{"formula": "Ta4Nb4Mo", "sg": "I4/mmm", "case": "(100) surface, film thickness 9.8 Å", "xc": "HSE06 hybrid DFT", "work function [eV]": 3.60}
{"formula": "Ga4GeSb2Te", "sg": "I-42m", "xc": "r2SCAN meta-GGA", "lattice constant a [Å]": 6.048, "lattice constant c [Å]": 12.10}
{"formula": "SrTe3", "sg": "P-42_1m", "case": "bismuth substituting for tellurium (4-fold site), substituted fraction x = 1/24", "xc": "DFT (PBEsol)", "lattice constant a [Å]": 7.783, "lattice constant c [Å]": 4.110, "mean distance from the doped site to its 4 nearest neighbours [Å]": 3.093, "change in volume per atom [%]": -0.386}
{"formula": "CoCuCr2O8", "sg": "C2/m", "xc": "PBEsol+DMFT", "largest lasting moment of a d shell in the paramagnet [μB]": 0.899, "largest instantaneous moment of a d shell [μB]": 1.693}
{"formula": "ordered ZnS0.125Te0.875", "sg": "R3m", "case": "neutral tellurium-site vacancy (site 4 of 7), supercell size: 48 atoms", "xc": "HSE06 hybrid DFT", "remark": "doubtful: the cells may differ in a second way, such as a distortion that only some of them made, so their differences needn't come from the stated change", "mean outward shift of the defect site's first shell of neighbours [Å]": -0.365, "largest shift of a host atom [Å]": 0.828}
{"formula": "In3Al2P3Sb2", "sg": "Cm", "case": "(010) surface, film thickness 6.3 Å", "xc": "DFT (PBEsol)", "surface energy [J/m2]": 0.65}
{"formula": "Pb4SnSe2Te3", "sg": "Imm2", "xc": "PET-OMat-S (machine-learned potential)", "volume [Å³/atom]": 32.8}
{"formula": "Pd2ZnIn", "sg": "Fm-3m", "case": "(110) surface, 11.1 Å film", "xc": "MACE-MPA-0 (machine-learned potential)", "surface energy [J/m2]": 0.86}
{"formula": "Nb4Ni", "sg": "Fmmm", "case": "(010) surface, film thickness 8.6 Å", "xc": "r2SCAN meta-GGA", "work function [eV]": 4.24}
{"formula": "W4ReMo3Sn4", "sg": "Amm2", "xc": "r2SCAN meta-GGA", "density [g/cm³]": 12.57, "mean distance to the nearest neighbour [Å]": 2.736, "lattice constant a [Å]": 4.499, "lattice constant b [Å]": 4.499, "lattice constant c [Å]": 21.99, "mean distance from Mo to its 13 nearest neighbours [Å]": 2.928}
{"formula": "BaRhPt2Ga4", "sg": "R-3m", "case": "neutral Pt vacancy, 32-atom cell", "xc": "HSE06 hybrid DFT", "density of states within about 0.4 eV of the Fermi level [states/eV per atom]": 0.331}
{"formula": "MgCdSSe", "sg": "P3m1", "case": "As substituting for S (site 3 of 3), 1 in 9", "xc": "r2SCAN+D3(BJ)-ATM", "remark": "doubtful", "calculated widest gap near the Fermi level [eV]": 1.169}
{"formula": "ordered AgBr0.75I0.25", "sg": "I-42m", "case": "neutral bromine-site vacancy (site 2 of 2), 32-atom simulation cell, with respect to the elemental phases", "xc": "PET-OMat-S (machine-learned potential)", "formation energy [eV]": 2.21}
{"formula": "Ga2AlBAs4", "sg": "Cm", "xc": "WC", "remark": "doubtful: it includes the strain energy of another functional's geometry", "formation energy [eV/atom]": -0.16}
{"formula": "CsK3Te2Cl8I4", "sg": "P-4m2", "xc": "RS-DDH", "calculated band gap [eV]": 3.22}
{"formula": "Zr2V3Ru", "sg": "P6_3/mmc", "case": "(10-10) surface, film thickness 9.0 Å", "xc": "r2SCAN meta-GGA", "calculated band gap [eV]": 0.00}